DFT results

Hg2CdSe2S (Cmc21), (110) surface, ending in HgCdSeS over Hg2Se2 by r²SCAN+rVV10 => surface relaxation Δz of the outer Se atoms (relative to the slab center, outward positive) 0.12 Å, surface relaxation Δz of the outer Hg atoms (relative to the slab center, outward positive) -0.18 Å, surface relaxation Δz of the outer S atoms (relative to the slab center, outward positive) 0.07 Å, surface relaxation Δz of the outer Cd atoms (relative to the slab center, outward positive) -0.68 Å